Calculated properties

When an O atom (neighbours Ga at 1.92 Å (which has 5 O), Zn at 1.92 Å (3 O), Zn at 1.97 Å (4 O); 3.32 Å from the defect) at an O vacancy (charge 0; the missing O was bonded to 1 In, 1 Ga and 2 Zn; nearest metals Ga at 1.8 Å, In at 2.3 Å, Zn at 2.5 Å, Zn at 2.5 Å and Zn at 3.2 Å) in amorphous form of InGaZnO₄ is calculated with DFT (r2SCAN) (remark: such values missed their lab check; a learned potential made the glass), the electric quadrupole coupling constant C_Q of the O-17 nucleus is 2.87 MHz and the electric-field-gradient (EFG) asymmetry η is 0.76.